First-principles data

clean m-HfO2(-111), C atom (bonded to 3 H and N; C-N 1.46 Å) of intact adsorbed Sn(NMe2)4, coverage 0.76 × 10¹⁴ cm⁻² by PBEsol ΔSCF on r²SCAN+rVV10 geometries (remark: not checked against measurements) -> core-level C 1s binding-energy shift (relative to C bonded to 3 H and N in gaseous Sn(NMe2)4) -0.16 eV
clean β-Si3N4(10-10) surface, C atom (bonded to 3 H and C) of intact adsorbed EtOH, coverage 0.76 × 10¹⁴ cm⁻² by HSE06 ΔSCF on r²SCAN+rVV10 geometries (remark: not checked against measurements; a bond of the surface opens) -> core-level C 1s binding-energy shift (relative to C bonded to 3 H and C in gaseous EtOH) 0.56 eV
F-covered α-cristobalite SiO2(101) (F coverage = 4.9 nm⁻²), C atom (in C6H18N3Zr; bonded to 3 H and N; one of 6 alike) of reacted Zr(NMe2)4 (split into C6H18FN3Zr (with F from the slab, on O and Si) and C2H6N (on Si)), coverage 0.61 × 10¹⁴ cm⁻² by HSE06 ΔSCF on r²SCAN+rVV10 geometries (remark: not checked against measurements; other products may be lower) -> core-level C 1s binding-energy shift (relative to C bonded to 3 H and N in gaseous Zr(NMe2)4, a mean over 8 such atoms) 1.18 eV
clean (0001) surface of ruthenium, C atom (bonded to 3 H and Si; one of 3 alike) of intact adsorbed SiMe3(NMe2), coverage 0.99 × 10¹⁴ cm⁻² by RPBE ΔSCF on r²SCAN+rVV10 geometries (remark: not checked against measurements; the hole is probably overscreened in this small cell; a charge-transfer final state, so the main line may lie higher) -> core-level C 1s binding-energy shift (relative to C bonded to 3 H and Si in gaseous SiMe3(NMe2), after adding the adsorbate-free surface's work function) 0.25 eV